DSH+SOC run on YAgOS (space group R-3m, #166), on the lattice of YAgOSe finished: calculated E_g = 2.34 eV
RPA@PBEsol run on NbPt3 (space group Pm-3m, #221) (remark: doubtful: it includes the strain energy of another functional's geometry) finished: E_form = -0.56 eV per atom